First-principles data

Calculations on the reaction Co(CO)4* → Co(CO)3* + CO* on Si-terminated CoSi2(111) precovered with 2.7 N(CH3)2 per nm² (1.12 nm² cell) with rev-vdW-DF2 yield a cobalt-carbon distance in the activated complex (bond being broken) of 2.20 angstrom, a rigid-slab imaginary frequency at the first-order saddle point, given as a positive number of 43 1/cm, a net Bader charge of the adsorbate at the transition state of -1.06 e and a ZPVE correction to the forward barrier height of -0.02 eV.

Calculations on the reaction CoCp(CO)2* → CoCp(CO)* + CO* on Co/Si-terminated CoSi(100) precovered with 6.4 Cl per nm² (1.56 nm² cell) with rev-vdW-DF2 (remark: the barrier may be too high, as the path starts above the reactants' lowest state) yield a cobalt-carbon distance in the activated complex (bond being broken) of 3.15 angstrom, a rigid-slab imaginary frequency at the first-order saddle point, given as a positive number of 15 1/cm, a net Bader charge of the adsorbate at the transition state of 0.01 e and a ZPVE correction to the forward barrier height of -0.03 eV.